amorphous InGaZnO$_4$ with a low mass density of 5.53 g cm⁻³, In atom (with a share of the trapped electrons; neighbours O at 2.14, 2.14, 2.31 and 2.58 Å; H at 2.31 Å; nearest metal Zn at 2.60 Å; 2.27 Å from the defect) at an O vacancy holding one H (charge -1; as H on metal; the missing O was bonded to 1 In and 2 Ga; nearest metals Ga at 1.6 Å, In at 2.3 Å, Ga at 2.6 Å, Zn at 3.5 Å and Ga at 3.5 Å) by HSE06 on r2SCAN geometries (remark: such values missed their lab check, which had only other elements; a learned potential made the glass; metals trap two of the electrons, and in HSE06 such forms are almost never as stable as charge +1; includes a lasting rearrangement of the glass) => quadrupole coupling constant C_Q of ¹¹⁵In -399 MHz, quadrupole asymmetry parameter η 0.82